Calculated properties

Crystal, System, Theory, Remark, log10 uptake rate on Ru(0001) minus log10 uptake rate on SiOCH at 150 °C, log10 uptake rate on Ru(0001) minus log10 uptake rate on SiOCH at 250 °C, log10 uptake rate on Ru(0001) minus log10 uptake rate on SiOCH at 350 °C
"clean Ru(0001) vs. methylated amorphous SiO2 as a proxy for SiOCH, with Si-CH3 and OH densities of 2.8 and 1.4 nm⁻²", "initial uptake of RuO4 after the inhibitor 2,2,6,6-tetramethyl-3,5-heptanedione (enol) (100 Pa; a full layer wherever it stays), precursor at 10 Pa", transition-state theory on rev-vdW-DF2//r²SCAN+rVV10 (no better than guessing on published processes), "this method missed its lab check on sticking probabilities; first steps on ideal surfaces, not a film's selectivity; one patch of a glass that a learned potential made; the slab may have a lower form; this approach missed its lab check on selectivity; uptake on Ru(0001) is rough; uptake on SiOCH may be too low", 13.7, 11.8, 10.4